Calculated properties

compound	system	functional	remark	result
Si0.5Ge0.5(100) 2×1 with a single F bonded to each dimer atom	etch step F2(g) → F (on a further Si and a further Ge) + F (on its neighbour Ge), with the surface's Si-Ge parted (the first reaction of F2 near the Ge-Ge back bond of (*Ge)2(*SiF)GeF), 1.22 nm² slab cell	transition-state theory on r²SCAN+rVV10	this method missed its lab check on barriers; another bond may react more easily; one random arrangement of the alloy	log10 of the rate of crossing the barrier in s⁻¹ (from the gas at 1 Torr, per free site, 600 °C) 4.3; log10 of the rate constant of crossing the barrier in s⁻¹ (from the adsorbed state, 25 °C) 11.8; log10 of the rate constant of crossing the barrier in s⁻¹ (from the adsorbed state, 250 °C) 12.1; log10 of the rate constant of crossing the barrier in s⁻¹ (from the adsorbed state, 600 °C) 12.3
amorphous SiO2 with 1.4 free OH per nm²	etch step (*O)SiF3 + HF(g) → *OH + SiF4(g) (HF breaking the last Si-O back bond; once the site has reacted with 2 HF), at the Si that starts bonded to F at 1.56, F at 1.57, F at 1.58 and O at 1.59 Å, whose 1.59 Å bond breaks, 1.45 nm² cell	transition-state theory on r²SCAN+rVV10	this method missed its lab check on barriers; one patch of a glass that a learned potential made; one site of one small amorphous model; the surface is metastable, as it has a lower form	log10 of the rate of crossing the barrier in s⁻¹ (from the gas at 1 Torr, per free site, 25 °C) -6.2; log10 of the rate of crossing the barrier in s⁻¹ (from the gas at 1 Torr, per free site, 250 °C) -2.5; log10 of the rate of crossing the barrier in s⁻¹ (from the gas at 1 Torr, per free site, 600 °C) -0.4; log10 of the rate constant of crossing the barrier in s⁻¹ (from the adsorbed state, 25 °C) -4.6; log10 of the rate constant of crossing the barrier in s⁻¹ (from the adsorbed state, 250 °C) 3.0; log10 of the rate constant of crossing the barrier in s⁻¹ (from the adsorbed state, 600 °C) 7.1